Computed values

| formula | symmetry | system | method | remark | result |
|---|---|---|---|---|---|
| monoclinic NiSiP$_2$ | C2 | - | DFT-LDA | - | calculated band gap E$_g$ 0.00 eV |
| AlTaO4 | F-43m | - | HSE06 hybrid DFT | - | calculated lowest direct band-gap energy E$_{dir}$ 6.441 eV |
| chalcopyrite AgGaSe2 | I-42d | +0.8% uniaxial strain along [110] | DFT (PBEsol) | - | E$_{strained}$ − E$_{unstrained}$ 0.274 meV atom⁻¹; uniaxial tensile stress (negative in compression) 0.452 GPa |
| orthorhombic B$_2$Al$_2$N$_3$As | Pmm2 | - | HSE06 hybrid DFT | - | volume 9.8 Å3/atom |
| tetragonal Zr$_4$WCr | P4/mmm | constrained to the Ta$_4$WCr lattice | BLYP | doubtful | net spin moment 0.12 μB/atom |
| B19 TiPt | Pmma | - | HSE06 hybrid DFT | without LO-TO splitting | ω$_{max}$(Γ) 260 1/cm |
| WMo7 | I4/mmm | - | r2SCAN meta-GGA | - | phonon-limited basal-plane resistivity at 300 K 6.257 μΩ-cm; c-axis ρ$_e$-ph at 300 K 6.718 μΩ-cm; electron-phonon coupling strength λ 0.398; mean free path of electrons at 300 K 12.33 nm |
| cubic Ta$_2$CrFe | Fm-3m | +3% biaxial strain parallel to (001) | r2SCAN meta-GGA | - | wavenumber of the lowest-lying optical phonon at the Brillouin zone centre (negative if imaginary) 150.8 1/cm |
| orthorhombic TiMo$_3$Si$_2$ | Fmm2 | - | vdW-DF3-opt1 | - | density of states within about 0.4 eV of the Fermi energy 0.825 states/eV per atom; excess enthalpy over a mechanical mixture of I4/mcm Ti$_2$Si and I4/mcm Mo$_2$Si -36.42 meV atom⁻¹ |
| monoclinic Hf$_2$GeS$_4$Se$_2$ | Cm | -1% [010] uniaxial strain | r2SCAN+D3(BJ) | - | unit-cell parameter a 6.408 Å; cell parameter along the b axis 10.71 Å; unit cell dimension c 6.077 Å; theoretical density 5.699 g/cm^3; mean NN distance 2.404 Å; minimum first-shell coordination distance d$_{min}$ of S 2.271 Å |
| rhombohedral Li$_2$HfBr$_6$ | R-3 | - | RS-DDH | - | calculated band gap E$_g$ 5.48 eV |
| tetragonal FrTl$_2$NbS$_4$ | I-42m | - | r2SCAN meta-GGA | - | wavenumber of the lowest-lying optical phonon at the Brillouin zone centre (negative if imaginary) 25.36 1/cm; ⟨ε$_∞$⟩ 5.035; zero-frequency electronic refractive index (directional average) 2.244; double refraction (n$_e$ − n$_o$) -0.326 |